At the r²SCAN with HSE06's shift level, amorphous Ge39Te61 (remark: a learned potential made the glass; this method failed a lab check: Tauc gap, between like materials) shows a theoretical E_Tauc of 0.351 eV.

At the r²SCAN+U with HSE06's shift level, non-crystalline Si₂₉.₁La₇.₇O₄₉.₉N₁₃.₃ (remark: a learned potential made the glass) shows a theoretical E_Tauc of 5.223 eV and a RI at 633 nm of 1.767.

According to r²SCAN+U with HSE06's shift, amorphous Bi64La21Nb15 oxide (remark: a learned potential made the glass) has a theoretical E_Tauc of 3.251 eV and a RI at 633 nm of 2.295.

According to r²SCAN with HSE06's shift, non-crystalline SbSe (atomic ratio Sb:Se = 21:79) has a theoretical E_Tauc of 1.425 eV and a RI at 1550 nm of 2.864.

At the r²SCAN with HSE06's shift level, non-crystalline GeAsSbSe (atomic ratio Ge:As:Sb:Se = 26:19:14:41) (remark: a learned potential made the glass; this method failed a lab check: Tauc gap, between like materials) shows a theoretical E_Tauc of 0.947 eV.

At the r²SCAN+U with HSE06's shift level, amorphous Si63Al22La15 oxynitride with 24% N (remark: a learned potential made the glass) shows a theoretical E_Tauc of 4.962 eV and a RI at 633 nm of 1.748.

According to r²SCAN with HSE06's shift, non-crystalline AsTeSe (atomic ratio As:Te:Se = 8:84:8) has a theoretical E_Tauc of 0.663 eV.

According to r²SCAN+U with HSE06's shift, non-crystalline Si₃₁.₈La₄.₄Al₄O₂₆.₉N₃₂.₉ (remark: a learned potential made the glass) has a theoretical E_Tauc of 4.811 eV and a RI at 633 nm of 1.886.

At the r²SCAN with HSE06's shift level, non-crystalline GeSbTe (atomic ratio Ge:Sb:Te = 5:26:69) (remark: a learned potential made the glass; this method failed a lab check: Tauc gap, between like materials) shows a theoretical E_Tauc of 0.582 eV.

According to r²SCAN with HSE06's shift, non-crystalline AsSbTe (atomic ratio As:Sb:Te = 22:39:39) (remark: a learned potential made the glass; this method failed a lab check: Tauc gap, between like materials) has a theoretical E_Tauc of 0.513 eV.

According to r²SCAN+U with HSE06's shift, amorphous Si61La39 oxide (remark: a learned potential made the glass) has a theoretical E_Tauc of 6.249 eV and a RI at 633 nm of 1.748.

According to r²SCAN with HSE06's shift, non-crystalline GeTe (atomic ratio Ge:Te = 14:86) (remark: a learned potential made the glass; this method failed a lab check: Tauc gap, between like materials) has a theoretical E_Tauc of 0.647 eV.